Experimentally, bulk Ti2O3 (corundum, R-3c) has a band gap of 0.2 eV (298 K). The (0001) surface of corundum-type Ti2O3 (R-3c) (9.3 Å film) was studied in RPBE, where its calculated E_gap equals 0.00 eV.
Within r2SCAN, the (001) surface of Te (Pm-3m) (19.2 Å film) is found to have a DOS within ~0.2 eV of EF of 0.594 states/eV per atom.
The (101) facet of dicobalt boride (Co2B) (I4/mcm, no. 140) (8.0 Å thick film) was studied in PBEsol, where its DOS within ~0.2 eV of EF equals 1.204 states/eV per atom, its spin polarization ratio near the Fermi energy equals -57.31 % and its highest spin magnetic moment among all atomic sites equals 1.210 μ_B.
Within PBE, the (101) facet of ThCr2Si2-type As2BaRu2 (I4/mmm, no. 139) (7.9 Å thick film) is found to have a DOS within ~0.2 eV of EF of 0.951 states/eV per atom.
Within r2SCAN+SOC, ThSc3As4 (Pm-3m) is found to have a DOS within ~0.4 eV of EF of 0.275 states/eV per atom.
Within PBEsol, O4TaV (I-4m2, no. 119) is found to have a lattice parameter along the a axis of 3.873 Å, a c-axis length of 9.657 Å, a crystallographic density Dx of 6.784 g/cm³, a mean nearest-neighbour distance of 1.975 Å and a separation of the closest pair of atoms of 1.969 Å.
Within PBEsol, a neutral vacant N site (Va_N) in B1 indium(III) nitride (In-rich environment, 32 atoms per supercell) is found to have an E_f of 1.68 eV.
Within PBEsol, neutral interstitial Cr (Cr_i) in chromium trifluoride (CrF3) (R-3c, no. 167) (calculated in a cell of 32 atoms) is found to have a net spin magnetic moment per cell of 30 μ_B.
The (010) facet of O4TiV (Cmmm, no. 65) (6.5 Å thick film) was studied in BLYP (remark: doubtful: it includes the strain energy of another functional's geometry), where its E_surf equals 0.12 J/m^2.
Within PET-OMat-S (machine-learned potential), C4PbSi3 (P3m1, no. 156) is found to have a wavenumber of the lowest-lying optical phonon at the Brillouin zone centre (negative if imaginary) of 84.11 1/cm.
Within LDA, a slab model of the (11-20) surface of tantalum mononitride (TaN) (thickness ~7 Å, Nb replacing the outermost Ta atoms) is found to have a DOS within ~0.2 eV of EF of 0.529 states/eV per atom.
Within PBE, the (001) facet of K2NiF4-type FeO4Sr2 (6.2 Å thick film) (remark: doubtful) is found to have a DOS within ~0.2 eV of EF of 0.202 states/eV per atom and a spin polarization ratio near the Fermi energy of -29.60 %.
Within PBEsol, the (010) facet of Ge2HfTi (Amm2, no. 38) (7.5 Å thick film) (remark: doubtful: it includes the strain energy of another functional's geometry) is found to have an E_surf of 1.80 J/m^2.
MgO2Zn (P3m1, no. 156) was studied in SevenNet-0 (machine-learned potential), where its average volume per atom equals 12.3 Å3/atom.
IrMn3 (P6_3/mmc, no. 194) was studied in PBE, where its average volume per atom equals 11.7 Å3/atom.
When SnS2 (P-3m1) is measured, the band gap is 2.27 eV (monolayer). Within HSE06@PBE, a nanosheet of 2H-tin(IV) sulfide (2L) is found to have a calculated E_gap of 2.30 eV.
Within PBEsol, MoW (Cmmm, no. 65) is found to have a DOS within ~0.2 eV of EF of 0.543 states/eV per atom and a mean carrier speed at the Fermi energy of 7.724 10⁵ m/s.
Within PBEsol, GeHfO8SiSn (C2, no. 5) is found to have a crystallographic density Dx of 3.835 g/cm³, a mean nearest-neighbour distance of 1.730 Å, a lattice parameter along the a axis of 17.18 Å, a b of 7.707 Å, a c-axis length of 7.684 Å and an interaxial angle β in the conventional cell of 116.5 °.
Within HSE06@PBE, C3Cd2MgN6 (C2/m, no. 12) is found to have a calculated smallest valence-to-conduction band gap at the same k-point of 3.764 eV.
Within PBEsol, the (10-10) facet of N3Sc2Y (P-3m1, no. 164) (8.5 Å thick film) is found to have an electron work function of 3.67 eV.
Within r2SCAN, a N dopant on an O site (N_O) in a sheet of CdH2O2 (1/14 substitution) is found to have a substitution energy of 4.77 eV.
Within PBEsol, the (0001) facet of alpha-zirconium (12.8 Å thick film) is found to have a mean nearest-neighbour distance of 3.048 Å, a slab thickness d between the centres of the outermost atoms of 10.01 Å and a separation of the closest pair of atoms of 3.015 Å.
A neutral vacant Te site (Va_Te) in rhombohedral germanium monotelluride (biaxially strained by +1% in the (0001) plane, supercell of 32 atoms, tellurium-rich) was studied in MACE-MPA-0 (machine-learned potential) (remark: doubtful: it relaxed to a cell whose proportions differ from the given one's by over 8%), where its E_f equals 1.89 eV.
Within HSE06, the (110) facet of half-Heusler PdSbSc (4.4 Å thick film) is found to have a conduction band minimum below the vacuum level of 3.25 eV.
AgAl5 (C2/m) was studied in EAM (force field), where its K0 equals 91 GPa.
When BeS (F-43m) is measured, the band gap is 5.5 eV. Within GW (G₀W₀@PBEsol), zinc-blende beryllium sulphide is found to have a calculated E_gap of 4.39 eV.
Within PBE+D3(BJ), Mo2SSe6TeW2 (P3m1, no. 156) is found to have an orientationally averaged effective hole mass (harmonic average) of 1.154 m_0, a G_VRH of 43.05 GPa, a polycrystalline Young's modulus (Hill) of 103.0 GPa, an elastic stiffness c11 of 192.4 GPa, an elastic stiffness c12 of 38.73 GPa and an elastic stiffness c13 of 12.97 GPa.
Within r2SCAN, a neutral vacant P site (Va_P) in N3PTi (Amm2, no. 38) (calculated in a cell of 30 atoms) is found to have a net spin magnetic moment per cell of 1 μ_B and a highest spin magnetic moment among all atomic sites of 0.254 μ_B.
Within PET-OMAD-S (machine-learned potential), the (110) facet of HfN2Zr (P4/mmm, no. 123) (11.4 Å thick film) is found to have an E_surf of 1.43 J/m^2.
Within PW91, a P dopant on a C site (P_C) in cubic vanadium monocarbide (1/16 substitution) is found to have a DOS within ~0.4 eV of EF of 0.529 states/eV per atom.
The (11-20) facet of CdS2Se2Zn3 (P3m1, no. 156) (10.0 Å thick film) was studied in PBE, where its conduction band minimum below the vacuum level equals 4.03 eV.
Within PBE, the (10-10) facet of C2TiV (R-3m, no. 166) (4.3 Å thick film) is found to have a mean nearest-neighbour distance of 1.963 Å, a slab thickness d between the centres of the outermost atoms of 3.616 Å and a separation of the closest pair of atoms of 1.874 Å.